Computed values

Sc4AlN5 (No. 12) | SevenNet-0+D3(BJ) (machine-learned potential) | formation energy from the elements -1.94 eV/atom
WMoO6 (Pmn21) | GGA-PBE (remark: doubtful: it includes the strain energy of another functional's geometry) | formation energy from the elements -2.02 eV/atom
TiSiC2 (R3m) | WC (remark: doubtful: it includes the strain energy of another functional's geometry) | formation energy from the elements -0.11 eV/atom
Ta3Nb5N8 (No. 156) | optB88-vdW | electronic DOS in a window of about ±0.4 eV centered on the Fermi energy 0.105 states/eV per atom
SrSnSe2 (No. 166), (11-20) slab, 8.8 Å thin film | HSE06@PBE | electron affinity (EA) 2.34 eV
LaTe3, neutral Te vacancy (V_Te) (4-fold site) in a sheet, 32-atom supercell | r2SCAN meta-GGA | electronic DOS in a window of about ±0.4 eV centered on the Fermi energy 0.500 states/eV per atom
GaAs, (1 1 0) slab, 10.0 Å thin film | MACE-MPA-0 (machine-learned potential) | surface energy γ 0.58 J/m²; vs expt.: surface energy = 0.76 J/m² (single crystal, (110) face, double cantilever beam)
Co2SiGe (P21) | SevenNet-l3i5+D3(BJ) (machine-learned potential) | highest zone-center phonon frequency of the computed cell 406.0 cm⁻¹ | E_mix (ref. CoSi and CoGe, both P213) 12.90 meV/atom
Hf2ZrS6, P-for-S substitution (P_S) (next to 3 Hf) in a sheet, site fraction 1/18 | PET-OMat-S (machine-learned potential) | substitutional energy 2.56 eV
NaSbO2 (No. 15), (0 0 1) slab, 4.4 Å thin film | TPSS | valence band maximum below the vacuum level 4.91 eV
GaAl3N4 (P3m1), (11-20) surface, 7.9 Å film | rSCAN | electron affinity (EA) 3.21 eV
CuAu-type LiBi, (1 1 0) slab, 9.4 Å thin film | r2SCAN meta-GGA (remark: doubtful) | electronic DOS in a window of about ±0.2 eV centered on the Fermi energy 0.474 states/eV per atom
Zn2SiO4-II, neutral H in an interstitial position (H_i), 28 atoms per supercell, pure elements as reference | WC | ΔEf 1.73 eV
Ga2TeSe (No. 164), nanosheet, 1-layer-thick film | PET-OMAD-S+D3(BJ) (machine-learned potential) | formation energy from the elements -0.26 eV/atom
lonsdaleite-type Sn, (10-10) slab, 4.0-Å-thick slab passivated with hydrogen | r2SCAN meta-GGA | electron affinity (EA) 3.55 eV
wurtzite MgSe (P63mc) | GGA-PBEsol | a 4.220 Å | unit cell dimension c 6.783 Å; vs expt.: a = 4.145, c = 6.723 Å (hexagonal)
Zn2SSe (No. 156), neutral O in an interstitial position (O_i), 36 atoms per supercell, pure elements as reference | LAK (remark: doubtful: it includes the strain energy of another functional's geometry) | ΔEf -0.01 eV
Cd4Zn2S3Se3 (No. 156), neutral interstitial Se (Se_i), 36 atoms per supercell, pure elements as reference | PBEsol+D3 (remark: doubtful: it includes the strain energy of another functional's geometry) | ΔEf 0.66 eV
Co2NiSi6 (No. 164), (11-20) slab, 5.7 Å thin film | GGA-PBE | nearest-neighbor distance averaged over all atoms 2.309 Å | distance between the top and bottom atomic planes of the slab 3.888 Å | closest atom–atom distance 2.290 Å
ZrVAs2Cl2 (No. 6) | MACE-MPA-0 (machine-learned potential) (remark: doubtful: it includes the strain energy of another functional's geometry) | formation energy from the elements -0.78 eV/atom
TlAlF4 (I4/mcm), neutral Tl vacancy, 24-atom cell | GGA-PBEsol | average outward displacement of the defect's nearest neighbors 0.261 Å | maximum displacement of a host atom from its unrelaxed position 0.393 Å
In4Te2SeS (No. 6), nanosheet, 2-layer | PBE+D3(BJ) | cleavage energy 0.30 J/m²
InI (No. 63), (0 1 0) slab, 6.2 Å thin film | LDA (VWN) | calculated band gap 2.10 eV
Mg4ZrN4 (No. 215), Cu-for-Mg substitution (Cu_Mg) (site 2 of 2), site fraction 1/16 | GGA-PBE | substitutional energy 1.81 eV